First-principles data

At the SOGGA level, a Sb_i⁰ center in RbS2Sb (P-1, triclinic) (32-atom cell) shows a calculated largest eigenvalue gap in the neighborhood of the Fermi level of 0.944 eV and a calculated ε(lowest unoccupied) − ε(highest occupied) of 0.000 eV.

At the HSE06 level, a neutral Hg vacancy in Cs2K2HgAs2 (R-3m) (28-atom cell) shows a calculated largest eigenvalue gap in the neighborhood of the Fermi level of 0.598 eV and a calculated ε(lowest unoccupied) − ε(highest occupied) of 0.591 eV.

At the HSE06 level, a Si_Al center (site 2 of 5) in Al5As3Ga3P5 (Cm, monoclinic) (10% Si) shows a calculated largest eigenvalue gap in the neighborhood of the Fermi level of 1.744 eV and a calculated ε(lowest unoccupied) − ε(highest occupied) of 0.000 eV.

According to HSE06, GeSi5 (P63mc, hexagonal) has a calculated largest eigenvalue gap in the neighborhood of the Fermi level of 0.966 eV and a calculated ε(lowest unoccupied) − ε(highest occupied) of 0.966 eV.